Relaxed structures from a DFT study of an ordered monolayer of the phosphonic acid C10H6F17O3P (R-PO(OH)2 → RPO3H* + H*, R = 1H,1H,2H,2H-perfluorodecyl, H* on a surface anion) on bare monoclinic HfO2(001)

They can include metastable forms, forms that only their symmetry keeps from distorting, and reference structures, such as a clean host or a free molecule. Many lattices were held, and may come from another functional. Learned potentials proposed many of the starting structures, and made any amorphous part.

A slab (20 C, 34 F, 12 H, 24 Hf, 54 O and 2 P atoms), relaxed in rev-vdW-DF2 with the first 18 atoms held:
146
Lattice="-10.179 5.1842 0 -5.0895 -5.1842 0 0 0 48" pbc="T T F"
O -11.226 -1.498 1
O -6.136 -1.498 1
O -11.226 3.686 1
O -13.978 1.035 1.263
O -8.889 1.035 1.263
O -3.799 1.035 1.263
Hf -12.462 -0.235 1.895
Hf -7.373 -0.235 1.895
Hf -2.283 -0.235 1.895
Hf -4.983 -2.785 2.099
Hf -10.072 2.399 2.099
Hf -4.983 2.399 2.099
O -8.629 -1.515 2.667
O -3.539 -1.515 2.667
O -8.629 3.67 2.667
O -6.546 -3.885 2.998
O -11.635 1.299 2.998
O -6.546 1.299 2.998
O -11.307 -1.197 3.529
O -6.239 -1.215 3.561
O -11.327 3.949 3.563
O -4.245 -3.546 4.044
O -9.317 1.657 4.014
O -4.297 1.692 4.113
Hf -7.655 2.8 4.425
Hf -2.616 -2.356 4.473
Hf -7.711 -2.347 4.496
Hf -5.438 -4.993 4.825
Hf -10.5 0.234 4.793
Hf -5.459 0.186 4.859
O -3.773 -0.885 5.221
O -8.823 -0.822 5.208
O -8.863 4.196 5.222
O -12.069 1.312 5.741
O -7.004 -3.886 5.772
O -7.005 1.335 5.806
O -11.558 -1.339 6.046
O -6.533 -1.354 6.112
O -1.464 -1.336 6.153
O -4.7 -4.396 6.69
O -9.765 0.929 6.771
O -4.821 0.706 6.866
Hf -13.094 -0.178 6.987
Hf -3.106 -0.314 7.174
Hf -8.121 -0.222 7.156
Hf -5.859 -2.882 7.372
O -8.952 -2.088 7.441
Hf -5.793 2.416 7.401
O -3.983 -2.091 7.547
Hf -10.876 2.465 7.49
O -9.188 3.581 7.86
O -12.366 1.251 8.43
O -7.377 -3.96 8.458
O -7.282 1.301 8.491
O -11.92 -1.21 8.55
O -6.703 -1.296 8.701
O -1.778 -1.311 8.775
O -9.261 -0.489 9.234
O -5.017 -3.684 9.296
O -4.164 -0.524 9.41
Hf -8.376 -2.288 9.518
O -10.102 1.957 9.463
O -5.092 2.003 9.503
Hf -3.446 -2.483 9.592
Hf -8.331 2.877 9.628
Hf -11.036 0.195 9.879
Hf -5.897 0.214 9.94
Hf -1.262 0.174 10.034
O -9.657 4.386 10.677
O -12.477 1.476 10.924
O -7.33 -3.447 10.992
O -12.114 -1.262 11.009
H -14.09 -0.169 11.059
O -7.736 1.447 11.12
O -7.609 -0.979 11.257
O -4.534 -2.243 11.524
O -2.483 -0.852 11.527
H -6.89 -2.876 11.654
O -9.917 0.181 11.771
P -8.392 0.235 11.847
H -11.923 -1.523 11.927
O -4.926 0.223 11.877
H -12.369 1.74 11.854
P -3.937 -0.944 12.12
H -8.93 2.419 13.299
C -7.944 0.453 13.573
H -6.841 0.465 13.602
C -3.724 -1.194 13.905
F -8.137 -3.341 13.978
H -3.505 -2.272 14.003
H -1.7 -0.353 13.977
F -6.427 2.867 14.046
C -8.546 1.774 14.11
H -8.296 -0.411 14.151
H -4.692 -1.032 14.402
F -13.152 -0.331 14.419
C -2.599 -0.426 14.614
H -9.389 1.572 14.786
C -7.508 2.569 14.866
C -2.978 0.976 15.053
F -5.949 -3.168 15.392
C -8.027 3.931 15.439
H -2.316 -0.982 15.519
F -4.225 0.985 15.647
F -7.016 1.826 15.92
F -9.309 3.757 15.89
C -7.053 -3.6 16.087
F -8.23 -1.537 16.114
F -11.869 1.621 16.065
F -10.937 -0.801 16.297
C -12.259 -0.68 16.617
F -13.873 1.072 16.849
F -5.763 -0.904 16.913
F -1.561 0.599 16.948
C -7.607 -2.42 16.952
C -12.538 0.827 16.966
F -7.434 3.759 17.729
F -8.521 -2.917 17.835
C -6.525 -1.641 17.776
F -2.859 -1.81 18.069
F -10.824 3.216 18.116
F -8.198 -0.013 18.298
F -5.723 -2.543 18.413
C -12.077 1.21 18.418
F -5.949 1.342 18.441
F -10.847 0.663 18.636
C -11.98 2.755 18.677
C -7.142 -0.676 18.855
F -12.97 0.681 19.301
C -6.124 0.388 19.397
F -4.928 -0.231 19.629
F -2.061 0.294 19.791
F -7.593 -1.427 19.9
F -10.926 -1.848 20.235
C -11.99 3.127 20.199
F -10.218 4.751 20.267
C -1.354 -0.597 20.523
F -7.87 1.513 20.578
F -3.076 -2.207 20.68
C -6.577 1.091 20.72
F -11.151 2.278 20.864
C -5.713 2.33 21.127
F -4.409 1.982 21.221
F -6.508 0.198 21.747
F -1.573 -0.356 21.833
F -6.134 2.772 22.332

A slab (10 C, 17 F, 6 H, 16 Hf, 35 O and 1 P atoms), relaxed in rev-vdW-DF2 with the first 12 atoms held:
85
Lattice="10.179 0 0 0 5.1842 0 0 0 48" pbc="T T F"
O 4.043 3.686 1
O 9.132 3.686 1
O 1.29 1.035 1.263
O 6.38 1.035 1.263
Hf 2.806 4.949 1.895
Hf 7.896 4.949 1.895
Hf 0.106 2.399 2.099
Hf 5.196 2.399 2.099
O 1.55 3.67 2.667
O 6.64 3.67 2.667
O 3.633 1.3 2.998
O 8.723 1.3 2.998
O 3.935 3.966 3.574
O 9.016 3.963 3.579
O 0.881 1.585 3.975
O 5.967 1.591 3.991
Hf 2.481 2.794 4.455
Hf 7.558 2.813 4.476
Hf 4.753 0.222 4.831
Hf 9.828 0.233 4.818
O 1.224 4.155 5.283
O 6.314 4.158 5.325
O 3.185 1.284 5.741
O 8.265 1.3 5.758
O 3.599 3.824 6.142
O 8.684 3.845 6.164
O 0.467 1.029 6.62
O 5.559 1.027 6.665
Hf 2.045 4.946 7.053
Hf 7.171 4.969 7.123
Hf 4.357 2.409 7.492
Hf 9.398 2.376 7.499
O 0.775 3.645 7.965
O 5.858 3.685 8.013
O 2.776 1.28 8.372
O 7.855 1.317 8.417
O 3.158 3.918 8.715
O 8.27 3.954 8.789
O 0.139 1.451 9.238
O 5.214 1.509 9.362
Hf 1.658 2.727 9.681
Hf 6.732 2.897 9.854
Hf 3.798 0.28 10.007
Hf 8.838 0.342 10.161
O 0.026 3.658 10.798
O 4.992 3.894 10.82
O 2.906 1.787 10.934
O 7.677 1.64 11.001
H 4.344 3.188 11.085
O 7.497 4.287 11.24
O 2.239 4.42 11.17
P 0.829 4.516 11.845
H 6.882 4.751 11.835
O 0.101 0.667 11.881
H 2.467 2.351 12.932
H 10.125 3.094 13.464
C 0.847 3.733 13.474
F 4.936 2.346 13.586
F 3.561 4.754 13.62
C 2.076 2.876 13.819
H 0.672 4.52 14.226
C 3.181 3.704 14.44
H 1.796 2.114 14.563
F 6.08 4.594 14.625
F 7.399 2.181 14.773
C 4.456 2.859 14.764
C 5.624 3.623 15.476
F 4.061 1.819 15.562
F 2.732 4.284 15.614
C 6.846 2.724 15.897
F 8.459 4.48 15.855
F 9.789 2.098 16.037
F 5.127 4.213 16.601
F 6.393 1.722 16.705
C 7.969 3.502 16.677
C 9.177 2.614 17.15
F 0.547 4.429 17.257
F 1.912 1.941 17.384
F 7.421 4.08 17.783
F 8.713 1.585 17.915
C 0.072 3.383 17.994
C 1.301 2.52 18.441
F 2.186 3.334 19.058
F 9.676 3.866 19.131
F 0.918 1.557 19.307
